BBr$_2$H$_4$Tl$_3$ (#156) | G0W0 from r2SCAN | calculated difference between the direct and fundamental G0W0 band gaps without excitonic effects 0.04 eV
Cl$_2$Ge (#14) | r2SCAN, averaged at 300 K | average hole effective mass 1.38 m_0
Ba1 Ca1 O6 Ti2 (No. 146) | r²SCAN (remark: without LO-TO splitting) | highest Γ-point phonon frequency 806 cm⁻¹
ZrCu4Al (F-43m) | GGA-PBE | calculated VBM–CBM gap 0.00 eV